First-principles data

## HfSnGe2O8 [No. 65]
LDA results
hole conductivity effective mass (directional harmonic mean): 1.502 m_e

## Ba2PN3 [No. 2]
LDA results
remark: doubtful
hole conductivity effective mass (directional harmonic mean): 1.641 m_e

## ScAgSnS3 [Cmcm]
GGA-PBEsol results
hole conductivity effective mass (directional harmonic mean): 0.681 m_e
arithmetic mean of the Voigt and Reuss shear moduli: 22.74 GPa
Young's modulus E in the Hill approximation: 58.33 GPa
Poisson's ratio (Voigt–Reuss–Hill average): 0.283
longitudinal acoustic velocity (polycrystalline average): 3.979 km/s

## Cs2Pt3Te4 [No. 69]
SOGGA results
hole conductivity effective mass (directional harmonic mean): 0.876 m_e

## GeC [No. 136]
N12 results
hole conductivity effective mass (directional harmonic mean): 0.621 m_e
arithmetic mean of the Voigt and Reuss shear moduli: 130.0 GPa
Young's modulus E in the Hill approximation: 313.6 GPa
c11: 328.9 GPa
c12: 105.3 GPa
c13: 75.74 GPa

## Cd4ZnSe2Te3 [No. 44]
r²SCAN results
hole conductivity effective mass (directional harmonic mean): 0.243 m_e

## Li2AcBS4 [No. 121]
MS0 results
hole conductivity effective mass (directional harmonic mean): 0.803 m_e

## In3Al2NP4 [No. 8]
LDA results
hole conductivity effective mass (directional harmonic mean): 0.152 m_e

## Li8O2Br3Cl [No. 38]
LAK results
hole conductivity effective mass (directional harmonic mean): 2.021 m_e

## Sr3STeSe [No. 10]
GGA-PBEsol results
hole conductivity effective mass (directional harmonic mean): 0.405 m_e
arithmetic mean of the Voigt and Reuss shear moduli: 27.43 GPa
Young's modulus E in the Hill approximation: 68.11 GPa
highest zone-center phonon frequency of the computed cell: 220.2 cm^-1
Poisson's ratio (Voigt–Reuss–Hill average): 0.241
longitudinal acoustic velocity (polycrystalline average): 4.225 km/s

## CaTlTeI [No. 160]
LDA results
hole conductivity effective mass (directional harmonic mean): 0.455 m_e
arithmetic mean of the Voigt and Reuss shear moduli: 12.42 GPa
Young's modulus E in the Hill approximation: 32.29 GPa
c11: 40.52 GPa
c12: 18.76 GPa

## Sr2ScBiO6 [No. 148]
r²SCAN results
remark: doubtful
hole conductivity effective mass (directional harmonic mean): 3.106 m_e

## Ba2CuAsO [No. 11]
r²SCAN+rVV10 results
hole conductivity effective mass (directional harmonic mean): 0.420 m_e

## Rb2MgZnAu2Te4 [No. 21]
GGA-PBEsol results
hole conductivity effective mass (directional harmonic mean): 0.588 m_e
mixing energy relative to RbMgAuTe2 and RbZnAuTe2 in the Cmme structure: -0.620 meV/atom

## Al4InP2Sb3 [No. 44]
GGA-PBEsol results
hole conductivity effective mass (directional harmonic mean): 0.193 m_e
mixing energy relative to In5P2Sb3 and Al5P2Sb3 in the Imm2 structure: 12.22 meV/atom

## BiSbSTeSe [Cm]
LDA results
hole conductivity effective mass (directional harmonic mean): 0.285 m_e